{"formula": "AgMoO2(AsO4)", "sg": "Pbca", "xc": "r2SCAN meta-GGA", "net spin moment [μB/atom]": 0.0}
{"formula": "ThAuCd", "sg": "P-62m", "xc": "r2SCAN meta-GGA", "net spin moment [μB/atom]": 0.0}